We ran DFT (r2SCAN) on triclinic AgPdI3O9 (P-1, No. 2) and found that its second-order elastic constant C$_{44}$ is 9.4 GPa, its second-order elastic constant C$_{55}$ is 15.0 GPa, its second-order elastic constant C$_{66}$ is 19.6 GPa, its second-order elastic constant C$_{14}$ is 0.8 GPa, its second-order elastic constant C$_{15}$ is 6.5 GPa and its second-order elastic constant C$_{16}$ is 2.8 GPa.
When Au$_2$SrSb$_2$ (#11) is calculated with r2SCAN+rVV10, the D(E$_F$) is 0.26 per eV per atom.